GaN, Sb_Ga center, defect charge +1, spin moment 1 μB, scattering by free carriers excluded, direction-averaged; r2SCAN + T-matrix and Boltzmann transport (remark: this method missed its lab check on dopants that give free carriers; the defect's scattering is probably a little low; leaves out scattering by the defect's spin or reorientation; rough, as it's largely extrapolated to long waves); lattice thermal conductivity at 300 K (1e21 defects/cm³): 14.4 W/(m K)
alpha-Al2O3 (R-3c), Pt_i center, net spin moment: 1 μB for charge +3, 0 μB for charge +2; r2SCAN meta-GGA (remark: the same atoms are lower as another defect; a lower electronic state was found; from an extrapolated curve; such barriers missed their lab check, and real ones can be far lower); classical capture barrier from the configuration-coordinate curves (electron capture at charge +3): 1.62 eV
amorphous In-Zn oxide (In:Zn = 5:1), O atom (bonded to 4 In; 3.48 Å from the defect) at interstitial H (charge -1; as a hydroxyl; nearest metals Zn at 2.5 Å, In at 2.7 Å, In at 2.9 Å, In at 2.9 Å and In at 3.1 Å); r2SCAN meta-GGA (remark: such values missed their lab check; a learned potential made the glass; it may ionize in a larger cell; metals trap two of the electrons, and in HSE06 such forms are almost never as stable as charge +1; includes a lasting rearrangement of the glass); quadrupole coupling C_Q of ¹⁷O: -2.34 MHz; field-gradient asymmetry η: 0.72
NbN (P-6m2), F_i center, p(HF) = p(H2) = 1 bar, assuming no compound formation; RPBE on rescaled r2SCAN geometries (remark: not checked against measurements); log10 of the solubility in F atoms per host atom (100 °C): -57.1; log10 of the solubility in F atoms per host atom (400 °C): -34.1; log10 of the solubility in F atoms per host atom (800 °C): -23.4
N2(ads) on Cl-precovered Mo(110) with an Cl areal density of 8.9 × 10^14 cm⁻², surface cell area 1.12 nm²; rev-vdW-DF2; net Bader charge on the adsorbate: -0.01 e; work function change on adsorption: -0.01 eV; highest harmonic wavenumber of the adsorbate: 2349 cm-1
carbon dangling bond (three silicon neighbors) with added oxygen near the interface between SiO2 and the polar faces of 4H-SiC, distance from interface 2 1.0 Å, within 4H-SiC, (000-1) C-face in contact with SiO2; TASK (remark: one site in one model; shallow levels aren't counted; a lower structure may be missing; the passivant also bonds to other atoms); stable charge with the Fermi level at the VBM of 4H-SiC: 1 e; stable charge with the Fermi level at the CBM of 4H-SiC: -1 e
(111) surface of copper, initially bare, with 6.1 chlorine atoms added per square nanometer, recoil ejection of CuCl from the surface, outward-normal kick to the whole CuCl group incl. shared ligands, 9 Cu-Cu and 2 Cl-Cu bonds to the surface, Cu 1.86 Å below the highest atom, 0.66 nm² cell, 0 K, single trajectory at 6.766 eV recoil; r2SCAN molecular dynamics; force pulling the CuCl back (at 15.18 fs): 1.63 eV/Å; force pulling the CuCl back (at 30.37 fs): 1.58 eV/Å; force pulling the CuCl back (at 45.85 fs): 1.60 eV/Å; force pulling the CuCl back (at 62.72 fs): 1.18 eV/Å; force pulling the CuCl back (at 81.31 fs): 1.09 eV/Å; force pulling the CuCl back (at 103.49 fs): 0.90 eV/Å
otherwise H-passivated (111) surface of Si, band of the antisymmetric Ge-H stretch of GeH3 bonded to Si (4 modes per cell) at the reacting site after the step Ge2H6(g) → GeH3* + GeH3* (at two neighbouring top atoms (bare Si and bare Si)), cell area 1.2 nm²; r2SCAN+rVV10 (remark: not checked against measurements; the product may have lower forms); infrared intensity (per cell, field normal to the surface): 1.6 km/mol
monoclinic HfO2 (P21/c), Sn on Hf's site next to Ta on Hf's site, net spin 1 μB at charge 0 and 0 μB at charge -1; HISS (remark: one charge is never the lowest (negative U); such values missed their lab check); relaxation energy (charge 0, from the geometry of charge -1): 1.25 eV; Huang Rhys factor (charge 0, from the geometry of charge -1): 25; effective phonon energy (charge 0, along the 0/-1 configuration coordinate): 45 meV; relaxation energy (charge -1, from the geometry of charge 0): 1.14 eV; Huang Rhys factor (charge -1, from the geometry of charge 0): 22; effective phonon energy (charge -1, along the 0/-1 configuration coordinate): 45 meV
NbF5* → NbF4* + F* on Si-terminated NbSi2(10-12) with 13.7 Si/nm² preadsorbed, surface cell area 1.53 nm²; harmonic transition-state theory on optB88-vdW//rev-vdW-DF2 (remark: the same calculation in rev-vdW-DF2 missed its lab check on clean surfaces' barriers; the layer has a lower arrangement that the search missed; may be too fast, as any rise to the separated fragments isn't counted); log10 of the reaction probability per collision from the gas (300 °C): 0.0
NH* + O* → OH* + N* step on the Al-terminated (100) facet of NiAl; harmonic transition-state theory on optB88-vdW//rev-vdW-DF2 (remark: the same calculation in rev-vdW-DF2 missed its lab check on barriers); log10 of the forward rate constant in s⁻¹ (200 °C, per site at unit coverages): -0.9; log10 of the forward rate constant in s⁻¹ (300 °C, per site at unit coverages): 1.5; log10 of the forward rate constant in s⁻¹ (400 °C, per site at unit coverages): 3.2; log10 of the backward rate constant in s⁻¹ (300 °C, per site at unit coverages): 3.9
C (Fd-3m), Ru_C center, charge +1, spin 1/2, about D2d symmetry, nucleus: C with 4 C at 1.53 to 1.55 Å, 3.92 Å from the atom with the most spin, mean of 4 alike; r2SCAN on HSE06 geometries (remark: not a gapped ground state in this method; in a test radical the isotropic part was over 25% off the all-electron value); isotropic ¹³C hyperfine coupling a: 2.69 MHz; axial ¹³C hyperfine coupling b (A∥ = a + 2b): 0.64 MHz
polar o-Hf0.5Zr0.5O2 with 12.5% of the cations replaced by Ce, (001) epitaxial film, biaxial strain of -2%, alloy modelled by one Hf14Zr14Ce4O64 SQS, spatially uniform switching by oxygen transit through the metal planes, via Pbcm; DFT (PBEsol) (remark: not checked against measurements); energy of the reversed state relative to the start, with the dopants left in place: 0.1 meV per formula unit; spontaneous polarization (half the charge switched along c): 71.2 μC/cm²
SiH2Cl adsorbed on Si-terminated MnP-type RhSi(011) (axes b < a < c) precovered with 4.4 PF3 per nm², surface cell area 1.58 nm²; rev-vdW-DF2 (remark: this method missed its lab check on clean surfaces); formation energy (against SiH4(g), HCl(g) and H2(g)): -1.28 eV
ZrSiO4 in non-crystalline form, one triplet O2 molecule, lowest-energy site in one cell, centered 2.66 Å from the nearest atom of the pristine glass, shortest O–O contact 2.78 Å; rev-vdW-DF2 on r2SCAN+rVV10 geometries (remark: not checked against measurements; a learned potential made the glass; bonds of the glass change; the search can miss sites where the gas takes an electron or reacts); solution energy (from the free gas, negative if bound): -0.12 eV
bimolecular gas-phase exchange YCl3 + SiH(CH3)3 → YHCl2 + SiCl(CH3)3; ωB97X-D3(BJ); reaction entropy at 298 K and 1 bar: 11.9 J/(mol K); zero-point contribution to the reaction enthalpy: -7.6 kJ/mol
the gas-phase dissociation HfCl3(hmds) → HfCl3 + hmds, hmds: bis(trimethylsilyl)amido; PBE0-D3(BJ)//ωB97X-D3(BJ) (remark: not checked against measurements); bond dissociation energy at 0 K: 4.94 eV
amorphous HfO2 on single-layer WSe2, O atom (bonded to 4 Hf at 2.10 to 2.40 Å; 2.5 Å from the defect's centre; 3.1 Å into the amorphous HfO2 from the interface) at an O vacancy (charge 0; 4.2 Å into the amorphous HfO2 from the interface) in a stack; HSE06 ΔSCF on HSE06+D3(BJ) geometries (remark: atoms' shifts narrowly missed their lab check; one small model of the interface); core-level O 1s binding-energy shift (relative to the same atom without the defect): 0.04 eV
reaction (Cp)* → CHCHCHCHCH* on Co/Si-terminated CoSi2(110); r2SCAN+rVV10//rev-vdW-DF2 (remark: not checked against measurements); reaction energy (each species adsorbed separately): -0.09 eV
Ga2O3 in non-crystalline form, one Kr atom; r2SCAN on r2SCAN+rVV10 geometries (remark: not checked against measurements; a learned potential made the glass; in some cells a lower path may be missing, or the barrier is only a lower bound for its path); barrier to permeation (highest point of the easiest path through the glass, relative to the free gas, median over 5 cells): 5.10 eV; barrier to diffusion (highest point of the easiest path through the glass, relative to the lowest site, median over 5 cells): 3.50 eV
free-standing wurtzite (P6_3mc) GaN(0001) slab with 7 cation layers, 2×2 cell (35 Å²), OH⁻ on the +P face and H⁺ on the −P face, 3 each, 1 In-for-Ga substitution(s) in the middle layers; r2SCAN+rVV10 (remark: not checked against measurements); mean change on doping in the bond vectors of cation layer 1 (counted from the polarization's positive face): 0.01 Å; mean change on doping in the bond vectors of cation layer 2 (counted from the polarization's positive face): 0.02 Å; mean change on doping in the bond vectors of cation layer 3 (counted from the polarization's positive face): 0.05 Å; mean change on doping in the bond vectors of cation layer 4 (counted from the polarization's positive face): 0.09 Å; mean change on doping in the bond vectors of cation layer 5 (counted from the polarization's positive face): 0.04 Å; mean change on doping in the bond vectors of cation layer 6 (counted from the polarization's positive face): 0.01 Å
Hf2Si2O5N2 in non-crystalline form, reaction Hf-N + HCl → Hf-Cl + H-N of one molecule with one Hf-N bond, attack at Hf bearing 3 O and 2 N, at one 2.01 Å bond selected for a low-energy TS, leaving N attached to 4 Hf with its other bonds at 96°, 103° and 151° to this one; PBE0-D3(BJ) on r2SCAN+rVV10 geometries (remark: a learned potential made the glass; the molecule falls apart with no barrier; the attacked bond doesn't fully break); computed gap of the cell at Γ (in the product): 4.65 eV
single Pd atom adsorbed on Ru(10-10); RPBE (remark: the same calculation in r2SCAN+rVV10 missed its lab check on barriers; the program warned about an electronic state; the slab's magnetism may be an artefact); hopping diffusion barrier in the easiest direction: 0.298 eV; hopping diffusion barrier in the second easiest direction: 0.975 eV
TiSi (Pnma), Ti diffusion via vacancies, self-diffusion, cell axes ordered b < c < a, chemical potentials bounded by the elemental phases or by the onset of spontaneous vacancy formation, other compounds not considered; PBEsol on r2SCAN geometries (remark: the same calculation in r2SCAN missed its lab check; diffusion in real samples may be far faster); activation energy of diffusion with equilibrium vacancies (Ti-rich): 7.03 eV; activation energy of diffusion with equilibrium vacancies (Si-rich): 5.32 eV
In-Zn-O in the amorphous phase (In:Zn at. ratio 1:5), Zn atom (bonded to 4 O; 3.86 Å from the defect) at interstitial H (charge -1; as a hydroxyl; nearest metals Zn at 2.4 Å, Zn at 2.5 Å, Zn at 2.7 Å, Zn at 2.8 Å and In at 2.8 Å); r2SCAN meta-GGA (remark: such values missed their lab check; a learned potential made the glass; it may ionize in a larger cell; metals trap two of the electrons, and in HSE06 such forms are almost never as stable as charge +1; includes a lasting rearrangement of the glass); quadrupole coupling C_Q of ⁶⁷Zn: 18.9 MHz; field-gradient asymmetry η: 0.34
rutile SnO2 (P42/mnm), Al_Sn center, net spin moment: 1 μB for charge 0, 0 μB for charge -1; HISS (remark: such values missed their lab check); vertical emission energy if radiative (electron capture at charge 0): 1.16 eV; vertical photoionization energy (electron release from charge -1): 4.00 eV; vertical photoionization energy (hole release from charge 0): 2.89 eV
solid Cr(C11H10)(CO)3 (C11H10 has SMILES C1=CC2CC1c1ccccc12), molecular crystal, space group Pna2₁ (C₂ᵥ⁹, No. 33), Z = 4; PBE0-D4//rev-vdW-DF2 (remark: the same calculation in rev-vdW-DF2 missed its lab check on differences between like compounds); static sublimation energy (no vibrations): 110.3 kJ/mol; sublimation enthalpy at 298 K: 104.2 kJ/mol; D4 dispersion part of the static sublimation energy: 99.6 kJ/mol
cyclo[CCHCHCHCH] adsorbed on Si-terminated PtSi(011) (axes b < a < c) precovered with 12.7 Pt per nm², surface cell area 1.58 nm²; rev-vdW-DF2 (remark: the surface itself rearranges; the layer rearranges into a lower form than its reference; an adsorbed state may be short-lived; the layer is metastable); net Bader charge on the adsorbate: -0.19 e; work function change on adsorption: -0.46 eV; highest harmonic wavenumber of the adsorbate: 3124 cm-1
the reaction cyclo[C(CH2C)CHCHCHCH]* → CHCHCHCHCCH2C* on Ir(100); r2SCAN+rVV10//rev-vdW-DF2 (remark: not checked against measurements); reaction energy (each species adsorbed separately): 0.20 eV
bare Nb(110), ordered monolayer of the thiol C12H26S (R-SH → RS* + ½ H2, R = dodecyl), 3.72 molecules per nm², 2 per cell; r2SCAN+rVV10 on rev-vdW-DF2 geometries (remark: not checked against measurements); reaction energy per molecule (from the uncoated surface and the gas, negative if favourable): -3.90 eV; work function of the uncoated surface: 4.68 eV
the reaction SiH2I2* → SiHI2* + H* on Ni/Si-terminated NiSi(111) precovered with 1.9 dmap per nm², 1.54 nm² cell, dmap: 1-dimethylamino-2-propoxide; optB88-vdW//rev-vdW-DF2 (remark: the same calculation in rev-vdW-DF2 missed its lab check on clean surfaces' barriers; the layer has a lower arrangement that the search missed); activation barrier from the adsorbed reactant: 0.11 eV; energy of the transition state relative to the gas-phase reactant: -0.92 eV
Si dangling bond (backed by two Si and one O) with added F near the interface of HfO2/SiO2 on Si(001) (model 2), 0.6 Å inside the Si from interface 1, where its top (001) surface meets SiO2; r2SCAN meta-GGA (remark: one site in one model; the site was built around H, so may be tight; a lower structure may be missing; not checked against measurements); passivation reaction energy (negative if exothermic) exchanging atoms with F2 molecules (Fermi level at mid-gap of Si): -5.49 eV; passivation reaction energy (negative if exothermic) from HF, releasing 1/2 H2 (Fermi level at mid-gap of Si): -2.68 eV